First-principles data

compound; symmetry; system; functional; remark; transition level ε(+1/+2) measured from the VBM [eV]; ∂(ε(+2/+1) − E_VBM)/∂P [meV/GPa]; shift per unit pressure of the (+2/+1) trap depth measured from the conduction band edge, E_C − E_T [meV/GPa]
InGaZnO₄; P2/m, monoclinic; (Sn_{In}–Li_{Zn}) defect complex, ordered cations, ground-state configuration in each charge state; HSE06; "the pair may not be bound; not checked against measurements"; 0.16; -29; 52